1. clean Pt(111), one impact of a neutral 4 eV Xe atom, approach at 45° from perpendicular, extrapolated incoming path passing two first-layer Pt atoms at 1.72 and 1.99 Å, target temperature 0 K: r²SCAN molecular dynamics (remark: one trajectory, not a mean) greatest depth of the Xe (below the host's highest atom, negative above it) -2.10 Å, closest approach of the projectile to any Pt atom 2.32 Å, greatest recoil energy of any of the slab's Pt atoms 0.53 eV